compound & symmetry & theory & remark & result \\
\hline
ilmenite-type silver bismuthate & - & r²SCAN with spin–orbit coupling & The undoped crystal's own electrons and holes change the coefficient by 10 μV/K or more up to 10²¹ per cm³ at 300 K, up to 10²¹ at 600 K and up to 10²¹ at 900 K, and the second set's often at heavier doping and lower temperature too. Those values, of which some even have their sign reversed, hang on the overlap, and on giving electrons and holes the same relaxation time. r2SCAN can close a real gap. HSE06 gives these bands no gap & relaxation-time-normalized electrical conductivity of the undoped crystal parallel to the a axis at 300 K 13 ×10¹⁸ per Ω m s; relaxation-time-normalized electrical conductivity of the undoped crystal parallel to the a axis at 600 K 21 ×10¹⁸ per Ω m s; relaxation-time-normalized electrical conductivity of the undoped crystal parallel to the a axis at 900 K 29 ×10¹⁸ per Ω m s; undoped electrical conductivity over relaxation time along the c axis at 300 K 12 ×10¹⁸ per Ω m s; undoped electrical conductivity over relaxation time along the c axis at 600 K 19 ×10¹⁸ per Ω m s; undoped electrical conductivity over relaxation time along the c axis at 900 K 26 ×10¹⁸ per Ω m s \\
Sc6Pd7Al16 & Fm-3m & DFT-r2SCAN & - & rms atomic displacement of scandium per Cartesian direction at 0 K 0.048 angstrom; rms atomic displacement of palladium per Cartesian direction at 0 K 0.038 angstrom; rms atomic displacement of aluminum per Cartesian direction at 0 K 0.051 angstrom \\